First-principles data

formula	symmetry	theory	result
LaRuSi₃	I4mm, tetragonal	r²SCAN	number of electrons in occupied 3p states per Si atom 2.6; barycentre of the filled part of the Si 3p band referenced to the Fermi energy -3.56 eV
Ag₃MnSe₄Tl	P4̄3m, cubic	r2SCAN+rVV10	number of electrons in occupied 6s states per Tl atom 1.8; barycentre of the filled part of the Tl 6s band referenced to the Fermi energy -4.85 eV; number of electrons in occupied 6p states per Tl atom 1.1; number of electrons in occupied 4d states per Ag atom 9.8; barycentre of the filled part of the Ag 4d band referenced to the Fermi energy -3.75 eV; number of electrons in occupied 3d states per Mn atom 5.5
PPdSr₅	P2₁/m, monoclinic	r2SCAN+rVV10	number of electrons in occupied 4d states per Pd atom 9.7; barycentre of the filled part of the Pd 4d band referenced to the Fermi energy -2.76 eV; number of electrons in occupied 3p states per P atom 5.0; barycentre of the filled part of the P 3p band referenced to the Fermi energy -2.18 eV
Ba2Ag2Sn	C2/c	r²SCAN	number of electrons in occupied 5p states per Sn atom 4.0; barycentre of the filled part of the Sn 5p band referenced to the Fermi energy -1.68 eV
Cu₂EuSi₂	I4/mmm, tetragonal	r²SCAN	number of electrons in occupied 5d states per Eu atom 2.1; barycentre of the filled part of the Eu 5d band referenced to the Fermi energy -3.37 eV; number of electrons in occupied 4f states per Eu atom 6.7; barycentre of the filled part of the Eu 4f band referenced to the Fermi energy -0.39 eV; number of electrons in occupied 3d states per Cu atom 9.7; barycentre of the filled part of the Cu 3d band referenced to the Fermi energy -3.59 eV
LaMgPd2Si2	P-3m1	r²SCAN	number of electrons in occupied 5d states per La atom 2.2; barycentre of the filled part of the La 5d band referenced to the Fermi energy -2.19 eV; number of electrons in occupied 4f states per La atom 0.1; barycentre of the filled part of the La 4f band referenced to the Fermi energy -1.67 eV; number of electrons in occupied 4d states per Pd atom 9.3; barycentre of the filled part of the Pd 4d band referenced to the Fermi energy -3.81 eV
As₄HfPd₄Ti₂	Pm, monoclinic	r²SCAN	number of electrons in occupied 5d states per Hf atom 3.1; barycentre of the filled part of the Hf 5d band referenced to the Fermi energy -3.28 eV; number of electrons in occupied 3d states per Ti atom 2.9; barycentre of the filled part of the Ti 3d band referenced to the Fermi energy -2.22 eV; number of electrons in occupied 4d states per Pd atom 9.2; barycentre of the filled part of the Pd 4d band referenced to the Fermi energy -3.79 eV
AuIn₈La₂	P4/mmm, tetragonal	r²SCAN	number of electrons in occupied 5s states per In atom 1.2; barycentre of the filled part of the In 5s band referenced to the Fermi energy -5.35 eV; number of electrons in occupied 5p states per In atom 1.8; barycentre of the filled part of the In 5p band referenced to the Fermi energy -2.94 eV